Simulation summary

According to r2SCAN+rVV10 with HSE06 band edges, carbon substituting for phosphorus (C_{P}) in ZnSr2P2 (Cmc21, orthorhombic) (Wyckoff position 4a (0, 0.17, 0.72)) has a number of unpaired electrons in the 0 charge state of 1 and a number of unpaired electrons in the -1 charge state of 0.00.

According to r2SCAN+rVV10 with HSE06 band edges, a zinc antisite on the tellurium site (Zn_{Te}) in ZnMgTe2 (I-42d, tetragonal) has a number of unpaired electrons in the +2 charge state of 0.00, a number of unpaired electrons in the +1 charge state of 1, a number of unpaired electrons in the 0 charge state of 0.00, a number of unpaired electrons in the -1 charge state of 1 and a number of unpaired electrons in the -2 charge state of 0.00.

According to r2SCAN+rVV10 with HSE06 band edges, bromine substituting for sulfur (Br_{S}) in ottemannite tin sesquisulfide (Pnma, orthorhombic) (4c (0.28, 0.25, 0.71)) has a number of unpaired electrons in the +1 charge state of 0.00, a number of unpaired electrons in the 0 charge state of 1 and a number of unpaired electrons in the -1 charge state of 0.00.

At the r2SCAN with HSE06 band edges level, N on S's site in MgBeS2 (I-42d) shows a number of unpaired electrons in the +2 charge state of 1, a number of unpaired electrons in the +1 charge state of 0.00, a number of unpaired electrons in the 0 charge state of 1 and a number of unpaired electrons in the -1 charge state of 0.00.

At the r2SCAN with HSE06 band edges level, niobium substituting for molybdenum (Nb_{Mo}) in Na2LuMoO8P (Ibca, orthorhombic) (remark: further charges may be stable) shows a number of unpaired electrons in the +2 charge state of 1, a number of unpaired electrons in the 0 charge state of 1 and a number of unpaired electrons in the -1 charge state of 0.00.

At the r2SCAN with HSE06 band edges level, carbon substituting for oxygen (C_{O}) in wolframite-type magnesium molybdate (4g (0.28, 0.39, 0.06)) (remark: further charges may be stable) shows a number of unpaired electrons in the +4 charge state of 0.00, a number of unpaired electrons in the +3 charge state of 1, a number of unpaired electrons in the +2 charge state of 0.00, a number of unpaired electrons in the +1 charge state of 1 and a number of unpaired electrons in the 0 charge state of 0.00.

At the r2SCAN with HSE06 band edges level, Se vacancy in rock-salt MgSe (Fm-3m) (remark: further charges may be stable) shows a number of unpaired electrons in the +2 charge state of 0.00, a number of unpaired electrons in the +1 charge state of 1 and a number of unpaired electrons in the 0 charge state of 0.00.

At the r2SCAN with HSE06 band edges level, zirconium substituting for lanthanum (Zr_{La}) in ZnLa2BaO5 (I4/mcm, tetragonal) (remark: further charges may be stable) shows a number of unpaired electrons in the +1 charge state of 0.00 and a number of unpaired electrons in the 0 charge state of 1.

According to r2SCAN+rVV10 with HSE06 band edges, fluorine substituting for sulfur (F_{S}) in tin disulfide (R-3m, rhombohedral) (6c (0, 0, 0.14)) (remark: further charges may be stable) has a number of unpaired electrons in the +1 charge state of 0.00 and a number of unpaired electrons in the 0 charge state of 1.

At the r2SCAN with HSE06 band edges level, interstitial tantalum (Ta_{i}) in magnesium tantalate (P42/mnm, tetragonal) shows a number of unpaired electrons in the +5 charge state of 0.00, a number of unpaired electrons in the +3 charge state of 0.00, a number of unpaired electrons in the +1 charge state of 0.00, a number of unpaired electrons in the 0 charge state of 1 and a number of unpaired electrons in the -1 charge state of 0.00.

At the r2SCAN with HSE06 band edges level, carbon substituting for oxygen (C_{O}) in AlZn2O2N (Cmc21, orthorhombic) (remark: further charges may be stable) shows a number of unpaired electrons in the +4 charge state of 0.00, a number of unpaired electrons in the +3 charge state of 1, a number of unpaired electrons in the 0 charge state of 2, a number of unpaired electrons in the -1 charge state of 1 and a number of unpaired electrons in the -2 charge state of 0.00.

At the r2SCAN+rVV10 with HSE06 band edges level, interstitial hydrogen (H_{i}) in rhenium triiodide (P21/m, monoclinic) shows a number of unpaired electrons in the +1 charge state of 0.00, a number of unpaired electrons in the 0 charge state of 1 and a number of unpaired electrons in the -1 charge state of 0.00.